First-principles data

When Cr substituting for Sn in ZnSnSb2 (I-42d) (1 in 8) is calculated with M08-SO, the cell spin magnetic moment is 2 Bohr magnetons and the largest atomic spin magnetic moment is 3.950 Bohr magnetons.
We ran r²SCAN+SOC on a Sb dopant on a Se site (site 4 of 6) in a sheet of palladium zirconium tungsten selenide PdZrWSe6 (1 out of 18) (remark: doubtful) and found that its vacuum work function is 5.5 eV.
When the niobium oxide NbO (#221) is calculated with DFT-LDA, the DOS near EF (about ±0.4 eV) is 0.419 states/eV per atom.
We ran Hartree-Fock on the cadmium mercury sulfide Cd2HgS3 (#8) and found that its calculated largest eigenvalue gap in the neighborhood of the Fermi level is 8.101 eV and its calculated energy separation between the highest filled and lowest empty states is 8.101 eV.
We ran r²SCAN+rVV10 on a neutral vacant P site (next to 2 Os and 2 P) in α-OsP4 (30-atom supercell, P-rich conditions) and found that its formation enthalpy is 3.7 eV.
We ran r²SCAN+D3(BJ) on a neutral vacant Te site in HLi3O4Te (#11) (36-site supercell, all Δμ = 0 relative to the elemental phases) and found that its formation enthalpy is 7.8 eV.
When the scandium selenide Sc2Se3 (#11) is calculated with revTPSS, the calculated VBM–CBM gap is 1.1 eV. In the lab, Sc2Se3 (Fddd) shows a band gap of 2.13 eV.
We ran HSE06 hybrid DFT on a neutral Sb-on-In antisite in nickel indium tin antimonide Ni6In2SnSb (#187) (30-atom host supercell) and found that its DOS near EF (about ±0.4 eV) is 0.364 states/eV per atom.
When a (010)-oriented intermetallic NbW2Mo3 surface (#65) (thickness t = 9.5 Å) is calculated with mBEEF, the vacuum work function is 3.8 eV.
We ran r²SCAN+rVV10 on a (10-10)-oriented intermetallic Y2Ni3Cu surface (#194) (thickness t = 4.4 Å) and found that its DOS near EF (about ±0.2 eV) is 0.873 states/eV per atom.
We ran rMS-RPBEl on a neutral Mg-on-Pd antisite in intermetallic Mg5Pd (#123) (24-atom host supercell) and found that its DOS near EF (about ±0.4 eV) is 0.384 states/eV per atom.
We ran DFT (PBEsol) on intermetallic Sc3Ru2Al (#123) and found that its DOS near EF (about ±0.4 eV) is 0.511 states/eV per atom.
We ran HSE06 hybrid DFT on a (110)-oriented intermetallic OsAl surface (#221) (thickness t = 10.6 Å) (remark: doubtful: it includes the strain energy of another functional's geometry) and found that its E_surf is 2.7 J m-2.
We ran r2SCAN meta-GGA on intermetallic MgIr2In (#225) and found that its DOS near EF (about ±0.4 eV) is 0.320 states/eV per atom.
When a (10-10)-oriented intermetallic Y3CuAl5 surface (#189) (thickness t = 18.1 Å) is calculated with DFT (PBEsol), the vacuum work function is 3.4 eV.
We ran TASK on intermetallic CaScCu2Ga2 (#164) and found that its DOS near EF (about ±0.2 eV) is 0.374 states/eV per atom.
We ran sX-LDA on the cesium indium sulfide CsIn5S8 (#12) and found that its calculated largest eigenvalue gap in the neighborhood of the Fermi level is 1.903 eV and its calculated energy separation between the highest filled and lowest empty states is 1.903 eV.
We ran HISS on a (010)-oriented ordered In0.4Al0.6As surface (#8) (thickness t = 4.1 Å) and found that its calculated direct gap Eg,dir is 2.853 eV.
When intermetallic Sc8Ag4Zn3Cd (#42) is calculated with r2SCAN meta-GGA, the Cd–neighbour distance averaged over the 14 closest atoms is 3.143 angstrom.
When a (11-20) film of LaIrZn (about 11 Å thick, with Pt for the outermost Ir) is calculated with optB88-vdW, the calculated VBM–CBM gap is 0.0 eV.
When Zr4Ta2NbVGe4 (C2/m) is calculated with MS-PBEl (remark: doubtful: it includes the strain energy of another functional's geometry), the enthalpy of mixing ΔH_mix from the Immm end members Zr2TaNbGe2 and Zr2TaVGe2 is 6.673 meV per atom.
When an O dopant on a Cl site (site 1 of 3) in cesium calcium manganese chloride CsCaMnCl6 (#5) (1 out of 18) is calculated with EV93, the calculated energy separation between the highest filled and lowest empty states is 0.439 eV.
When a neutral vacant W site (next to 4 S and 2 Te) in a sheet of NbS5TeW2 (27-atom host supercell) is calculated with TASK (remark: doubtful), the vacuum work function is 5.1 eV.
When a neutral Al-on-Zr antisite in intermetallic Zr2Pd9Al (#123) (24-site supercell, all Δμ = 0 relative to the elemental phases) is calculated with BEEF-vdW (remark: doubtful: it includes the strain energy of another functional's geometry), the formation enthalpy is 0.8 eV.